Simulation summary

Ca₂Bi₂O₂Se₃ (C2/m) was studied in HSE06 hybrid DFT, where its calculated VBM–CBM gap equals 1.16 eV.